Computed values

With BEEF-vdW, we obtain for the (110) face of Pd4NiAl5 (P4/mmm, #123) (6.3 Å thick film) a theoretical bandgap energy of 0.00 eV. With rMS-RPBEl, we obtain for Pd4Se7S (P3m1, #156) a theoretical bandgap energy of 0.00 eV. With mBEEF, we obtain for the (001) surface of YPdGe2 (Cmcm) (4.3 Å film) (remark: doubtful: it includes the strain energy of another functional's geometry) a specific surface energy of 1.06 J/m^2. With HSEsol, we obtain for the (100) face of Nb2Ni (I4/mcm, #140) (12.3 Å thick film) a DOS near E_F (about ±0.2 eV) of 0.801 states/eV per atom. Calculations on the (010) face of PtNi2Cu3 (Cm, #8) (6.5 Å thick film) with HSE03 yield a magnetic moment of 0.34 μ_B/atom. With r²SCAN+rVV10, we obtain for the Ge_S defect (site 2 of 3) in titanium trisulphide (P2_1/m, #11) (substituted fraction x = 1/24) a total spin moment m_s of the cell of 0.000 μB and a max. atomic spin moment m_s of 0.269 μB. With DFT (PBEsol), we obtain for Au3Ag3Ga (P6_3/m, #176) a length of lattice vector a of 7.561 Å, a c of 4.706 Å, a calculated density of 14.03 g/cm^3, a mean nearest-neighbour (NN) spacing of 2.796 Å and a shortest interatomic contact of 2.785 Å. Calculations on Mg4SeO3 (Pm-3m, #221) with LAK yield a photon energy at which the absorption coefficient reaches 10 μm⁻¹ of 5.340 eV, a reflectance at 589 nm of 10.44 %, an index of refraction at 589 nm of 1.955, a k (589 nm) of 0.000, an index of refraction at 193 nm of 2.752 and a k (193 nm) of 0.492. With r²SCAN+rVV10, we obtain for the neutral H_i defect in monoclinic trisodium hexafluoroferrate (40-atom supercell, elemental reference states) (remark: doubtful: it includes the strain energy of another functional's geometry) an energy of formation of 1.05 eV. With TM, we obtain for the Bi_Se defect (next to 3 Pd) in a sheet of PdSnSe3 (substituted fraction x = 1/12) (remark: doubtful: it includes the strain energy of another functional's geometry) a substitution energy of 0.43 eV. With PBEsol+DMFT, we obtain for GdTi2Ir2 (Fmmm, #69) a largest lasting magnetic moment of any d shell in the paramagnetic regime of 0.131 μB, a max. d-shell μ_inst of 1.581 μB and a quasiparticle mass enhancement of 1.087. Calculations on a (11-20) film of CaNiSi2 (about 8 Å thick, orientation given in the ordered crystal's axes, with strontium in place of the outermost calcium) with DFT (PBEsol) yield a DOS near E_F (about ±0.2 eV) of 0.432 states/eV per atom. With r²SCAN+D3(BJ), we obtain for the C_O defect (4-fold site) in orthorhombic perovskite YGaO3 (substituted fraction x = 1/24) a substitution energy of 8.68 eV. Calculations on PtTa2S2Se4 (C2/m, #12) with r²SCAN+D3(BJ) yield a length of lattice vector a of 12.36 Å, a b-axis lattice constant of 3.336 Å, a c of 10.15 Å, a calculated density of 8.193 g/cm^3, a mean nearest-neighbour (NN) spacing of 2.455 Å and a conventional unit cell angle β of 114.8 °. With DFT (r2SCAN), we obtain for the neutral Al_i defect in FeAlF6 (P-31c, #163) (48-atom host supercell) a theoretical HOMO-LUMO gap of 0.000 eV. Calculations on barium titanium oxide (C222_1, #20) with SevenNet-0 (machine-learned potential) yield a formation energy per atom of -3.14 eV/atom. Experiment gives BaTiO3 (P4mm) a formation enthalpy of -1659.8 kJ/mol (298 K).